First-principles data

[r2SCAN meta-GGA] V-Co compound V₂Co [I4/mcm]: average volume per atom = 12.4 Å³ per atom
[QSGW] wurtzite boron nitride, -4.5% uniaxial strain along [11-20]: calculated electronic band gap = 6.79 eV; vs experiment: unstrained BN (phase not stated): band gap 6.4 eV (300 K, indirect)
[r2SCAN meta-GGA] Ga₄P₃Sb [P4̄3m]: calculated electronic band gap = 0.73 eV
[r2SCAN meta-GGA] CoSiO₃ (cobalt metasilicate) [Pmma]: net spin moment = 0.60 Bohr magnetons per atom
[HSE06 hybrid DFT] lanthanum yttrium oxide La₃YO₈ [Cm], on the lattice of YLu3O8: lowest zone-center optical phonon frequency (negative if imaginary) = 59.38 cm⁻¹
[HSE06 hybrid DFT] Mo-Ru-Al compound MoRu₅Al₄ [P4/mmm]: D(E) averaged from about 0.2 eV below to about 0.2 eV above EF = 0.539 states/eV per atom
[GW (G0W0 from HSE06)] VAsO₅ (vanadyl arsenate) [P4/nmm]: calculated smallest valence-to-conduction band gap at the same k-point = 4.624 eV
[DFT (PBEsol)] rubidium sodium indium bromide Rb₂NaInBr₄ [P2/m]: average volume per atom = 35.2 Å³ per atom
[MACE-MPA-0 (machine-learned potential)] titanium molybdenum silicide TiMoSi₂ [Immm] (remark: without LO-TO splitting): highest Γ-point phonon frequency = 392 cm⁻¹
[DFT (PBEsol)] ScCuTe2 [P-421m] (remark: doubtful: the gap is so narrow that the bands may be inverted): me* = 0.33 m₀
[WC] Ni-Au-Cu compound Ni₂AuCu [Cmmm]: D(E) averaged from about 0.2 eV below to about 0.2 eV above EF = 1.254 states/eV per atom, spin polarization near the Fermi level = -53.68 %, largest on-site spin moment = 0.302 Bohr magnetons
[r2SCAN meta-GGA] LiSr₂NTe [P4/mmm]: me* = 0.23 m₀
[GW (G0W0 from PBEsol)] Ti-Mo-Ru compound TiMo₂Ru [F4̄3m], at 9 GPa: calculated electronic band gap = 0.00 eV
[PBEsol+U+SOC] cubic double perovskite Sr₂MnWO₆: net spin moment = 0.50 Bohr magnetons per atom
[SevenNet-l3i5 (machine-learned potential)] lithium strontium lead phosphide Li₂SrPbP₂ [P3̄m1]: lowest zone-center optical phonon frequency (negative if imaginary) = 61.03 cm⁻¹
[DFT (PBEsol)] Ag-Au-Sn compound AgAuSn [I4mm]: lowest zone-center optical phonon frequency (negative if imaginary) = 80.82 cm⁻¹